First-principles data

The band of the rock of GeH3 bonded to Si (mixed with the rock of GeH3 bonded to Ge; motion of the slab's own bonds; 2 modes per cell) at the reacting site after the step Ge2H6(g) → GeH3* + GeH3* (at neighbouring atoms of two dimers in one row (bare Si and bare Ge)) on otherwise hydrogen-saturated 2×1 silicon (001) surface (A_cell = 2.4 nm²) was studied in rev-vdW-DF2 (remark: not checked against measurements; the product may have lower forms), where its IR intensity per cell from the dynamic dipole normal to the surface equals 0.3 km/mol.
The band of the symmetric Ru-C stretch of CH bonded to two C and Ru (one mode per cell) at the reacting site after the step O-H* + Ru(EtCp)(dmpd) → O-Ru(EtCp)* + Hdmpd (dmpd = 2,4-dimethylpentadienyl) on (101)-oriented alpha-cristobalite SiO2 with 4.9 Q3 Si-OH surface sites per nm² (A_cell = 1.6 nm²) was studied in DFT (PBEsol) (remark: not checked against measurements; the product may have lower forms; less sure, as it couples to atoms that were held; rough, from few k-points), where its IIR per cell (in-plane, x + y) equals 9.2 km/mol.
Within DFT (PBEsol), the band of the Si-N stretch of NH2 bonded to Si (mixed with the motion of the slab's own bonds; 2 modes per cell) at the reacting site before the step N-MoF5* + NH3 → N-MoF4(NH2)* + HF (earlier: MoF6 binds at N-H and loses F as HF; one surface proton had also moved) on (0001) face of beta-Si3N4 carrying 6.0 NH2 sites and 6.0 NH sites per nm² (A_cell = 1.5 nm²) (remark: not checked against measurements; rough, from few k-points) is found to have an IIR per cell (in-plane, x + y) of 90 km/mol.
Within DFT (PBEsol), the band of the rock of CH3 bonded to C (mixed with the twist of CH2 bonded to C and S; C-C stretch of CH3 bonded to C; the higher in wavenumber of 2 such; 2 modes per cell) at the reacting site after the step OH* + EtSH → SEt* + H2O on HfO2(-111) (monoclinic, hydroxylated, terminal OH 2.3/nm², bridging OH 2.3/nm²) (A_cell = 1.3 nm²) (remark: not checked against measurements; the product may have lower forms) is found to have an IR intensity per cell from the dynamic dipole normal to the surface of 0.7 km/mol.
The band of the O-H stretch of hydrogen-bonded OH bonded to two Al (the higher in wavenumber of 2 such; one mode per cell) at the reacting site after the step O-H* + MoCl5 → O-MoCl4* + HCl on hydroxylated α-Al2O3(0001) (15.3 bridging OH/nm²) (A_cell = 1.4 nm²) was studied in DFT (PBEsol) (remark: not checked against measurements; the product may have lower forms), where its IR intensity per cell from the dynamic dipole normal to the surface equals 12 km/mol.
Within DFT (PBEsol), the band of the bend of H bonded to two Si (the lower in wavenumber of 2 such; one mode per cell) at the reacting site after the step H* + H* → H2(g) (with both atoms from the first of two neighbouring top atoms that aren't dimerised (SiH-H and SiH-H); each site atom also has an outer H) on H-covered Ge(001)-2×1, with its top layer of Si (A_cell = 2.6 nm²) (remark: not checked against measurements; the product may have lower forms) is found to have an IR intensity per cell from the dynamic dipole normal to the surface of 0.0 km/mol.